First-principles data

(0001)-oriented β-Si3N4 with 6.0 NH2 and 6.0 NH surface species per nm², band of the umbrella of CH3 bonded to Si (2 modes per cell) at the reacting site after the step N-H* + SiMe3Cl → N-SiMe2Cl* + CH4, simulation cell of 1.5 nm² by r2SCAN+rVV10 (remark: such values missed their lab check in r2SCAN+rVV10; the product may have lower forms) -> harmonic wavenumber (intensity-weighted mean) 1263 cm-1, harmonic wavenumber with D in place of H 1005 cm-1
Si-Si scission by H2F3⁻(aq) (Si model cluster: Si(SiH3)(OH)2-SiH3), associative pathway, 3 additional explicit waters, etchant concentration 1 mol/L by ωB97M-V/SMD//B3LYP-D4 (remark: this method missed its lab check) -> gas-phase electronic part of the Gibbs energy barrier at 25 °C -86.3 kJ/mol, continuum solvation part of the Gibbs energy barrier at 25 °C 74.8 kJ/mol, zero-point part of the Gibbs energy barrier at 25 °C 4.6 kJ/mol, thermal enthalpy part of the Gibbs energy barrier at 25 °C -1.1 kJ/mol, entropic (-TΔS) part of the Gibbs energy barrier at 25 °C 56.4 kJ/mol
(10-10) surface of AlN with one NH2 group bonded to each outermost aluminum and one hydrogen atom to each outermost nitrogen, band of the C-H stretch of CH2 bonded to C and N (the 3rd highest in wavenumber of 3 such; 4 modes per cell) at the reacting site after the step N-H* + Hf(NEtMe)4 → N-Hf(NEtMe)3* + HNEtMe, simulation cell of 0.9 nm² by r2SCAN+rVV10 (remark: the product may have lower forms) -> mean length of the stretching bonds 1.107 Å
amorphous SiO2 with 4.1 OH per nm², etch step (*O)3SiF + PF5(g) → (*O)2SiF2 + *OPF4 (PF5 breaking the Si-O back bond), at the Si that starts bonded to F at 1.56, O at 1.61, O at 1.62 and O at 1.63 Å, whose 1.61 Å bond breaks, 1.45 nm² cell by r2SCAN+rVV10 (remark: one patch of a glass that a learned potential made; one site of one small amorphous model; the surface is metastable, as it has a lower form) -> highest occupied level of the slab (before the step, relative to vacuum) -8.03 eV, lowest unoccupied level of the slab (before the step, relative to vacuum) -1.85 eV, change in the cell's outward dipole (at the transition state, from the surface before the step) -0.30 e Å
cerium-doped tetragonal-phase HfO2 (P42/nmc), doping level 18.8% of cation sites, fully relaxed, single Hf26Ce6O64 SQS by r²SCAN (remark: the same calculation in r2SCAN+rVV10 missed its lab check; the tetragonal cell is distorted, and is tetragonal only on average) -> mean static permittivity (at fixed strain) 29.6, lowest principal static permittivity (at fixed strain) 26.3, middle principal static permittivity (at fixed strain) 29.6, highest principal static permittivity (at fixed strain) 32.8
free pair of neutral gallium and barium atoms, zero of energy at infinitely separated atoms, lowest electronic state obtained by scalar-relativistic PBE0 (remark: not checked against measurements) -> interaction energy (0.7 Å apart) 809.8 eV, interaction energy (0.8 Å apart) 488.0 eV, interaction energy (0.9 Å apart) 299.0 eV, interaction energy (1 Å apart) 190.2 eV, interaction energy (1.1 Å apart) 125.7 eV, interaction energy (1.2 Å apart) 85.23 eV
Ba-alloyed SrTiO3 perovskite with 3 Ba on the Sr sublattice per 4 formula units, lowest arrangement found, (110) film at +2% biaxial strain, space group Pm, pseudocubic axes a ≤ b by r2SCAN+rVV10 (remark: not checked against measurements; for one orientation of the dopants; omits the quantum motion that keeps real SrTiO3 non-polar; includes local shifts around the defects) -> mean polar displacement of Ti along a 0.111 Å, mean polar displacement of Ti along b 0.111 Å, mean polar displacement of Ti along c 0.147 Å
an O vacancy in a stack of amorphous SiO2 between TaN(001) electrodes with 4.0 more O per nm², 8.0 Å from the electrode's outer plane at interface 2, in the amorphous SiO2, at a site bonded to 2 Si, 8.0×10¹³ per cm² by HSE06 (remark: one site in one model) -> charge state at the electrode's Fermi level 0.00 e, shortest distance across the vacancy, Si-Si 2.31 Å
nickel monosilicide [Pnma, #62], MnP prototype, b < a < c setting, [010] tensile loading, other stresses relaxed to zero by r²SCAN -> volume change (at 1% tensile strain) 0.1 %, volume change (at 2.5% tensile strain) 0.3 %, volume change (at 5% tensile strain) 0.6 %, volume change (at 7.5% tensile strain) 1.1 %, volume change (at 8.8% tensile strain) 1.2 %, volume change (at 10% tensile strain) 1.0 %
Au substituting for Ru in amorphous Ru37Ta37N26, average over sites by r²SCAN (remark: not checked against measurements; a learned potential made the glass; only 2 sites gave a value) -> substitution energy (against bulk Au and bulk Ru) 0.72 eV
dissociation step *Ti(NH2)Cl2 → *TiCl2 + *NH2 on the (100) facet of TiN terminated by both N and Ti by r2SCAN+rVV10//rev-vdW-DF2 (remark: this method puts whole depositions too far uphill) -> reaction energy (each species adsorbed separately) 1.07 eV
amorphous mixed oxide of indium, gallium and zinc in the atomic proportions 4:2:3, O atom (bonded to 3 In and 1 Ga; 3.04 Å from the defect) at interstitial H (charge -1; as a hydroxyl; nearest metals In at 2.3 Å, In at 2.5 Å, Zn at 2.5 Å, In at 2.6 Å and In at 2.8 Å) by HSE06 on r2SCAN geometries (remark: such values missed their lab check; a learned potential made the glass; metals trap two of the electrons, and in HSE06 such forms are almost never as stable as charge +1) -> quadrupole coupling C_Q of ¹⁷O -1.87 MHz
(110) surface of niobium carrying 3.3 F per nm² on the terrace, etch step *NbF3 + *F → NbF4(g) (the Nb is an adatom, and takes F from the terrace), cell area 1.23 nm² by r2SCAN+rVV10 (remark: not checked against measurements; the initial surface has a lower form; the open-shell product is less sure) -> reaction energy (to the separated products) 3.74 eV
amorphous Ga-Zn oxide (Ga:Zn = 5:1), Ga atom (with a share of the trapped electrons; neighbours O at 1.88, 1.91 and 2.01 Å; nearest metal Ga at 2.64 Å; 1.57 Å from the defect) at an O vacancy (charge 0; the missing O was bonded to 3 Ga; nearest metals Ga at 1.6 Å, Ga at 1.6 Å, Ga at 2.3 Å, Ga at 3.3 Å and Ga at 3.7 Å) by HSE06 on r2SCAN geometries (remark: such values missed their lab check; a learned potential made the glass) -> quadrupole coupling C_Q of ⁷¹Ga -23.5 MHz, field-gradient asymmetry η 0.80
otherwise H-covered Si(001)-2×1, with one Sn atom just under the site, reaction SiH2Cl2(g) → SiH2Cl* + Cl* (dissociative adsorption) at the two atoms of one dimer (bare Si and bare Si), 2.36 nm² cell by r2SCAN+rVV10 -> length of the new Si-Si bond in the product 2.33 Å, length of the new Cl-Si bond in the product 2.09 Å
reaction Al(N(CH3)2)2* → Al(N(CH3)2)* + N(CH3)2* on Al-terminated γ-TiAl(110) by optB88-vdW//rev-vdW-DF2 (remark: this method puts whole depositions too far uphill) -> reaction energy (each species adsorbed separately) 0.65 eV